Crystal & Space group & System & Method & Remark & Result \\
\hline
baddeleyite (ZrO$_2$) & - & V$_{\mathrm{Zr}}$–H$_{\mathrm{i}}$ pair & r2SCAN meta-GGA & the host may rearrange around v_Zr–H_i(0) & metastable (0/-) level relative to the valence band maximum 1.00 eV \\
ordered Hf$_{0.5}$Zr$_{0.5}$O$_2$ & Pc & V$_{\mathrm{O}}$–V$_{\mathrm{O}}$ pair, chemically ordered alloy & r2SCAN meta-GGA & - & metastable (4+/3+) level relative to the valence band maximum 2.95 eV; metastable (3+/2+) level relative to the valence band maximum 2.84 eV; metastable (0/-) level relative to the valence band maximum 4.13 eV; metastable (-/2-) level relative to the valence band maximum 4.13 eV; metastable (2-/3-) level relative to the valence band maximum 4.52 eV; metastable (3-/4-) level relative to the valence band maximum 4.39 eV \\
monoclinic HfO$_2$ & P2$_1$/c & La$_{\mathrm{Hf}}$–Y$_{\mathrm{Hf}}$ pair & r2SCAN meta-GGA & - & metastable (-/2-) level relative to the valence band maximum 0.40 eV \\
cubic Y2O3 & Ia-3 & vacancy of O next to interstitial H & HSE06 hybrid DFT & the atom fills the vacancy & metastable (2+/+) level relative to the valence band maximum 1.10 eV; metastable (2+/+) level's depth below the conduction band minimum 4.56 eV; metastable (+/0) level relative to the valence band maximum 4.93 eV; metastable (+/0) level's depth below the conduction band minimum 0.72 eV; metastable (0/-) level relative to the valence band maximum 4.82 eV; metastable (0/-) level's depth below the conduction band minimum 0.84 eV \\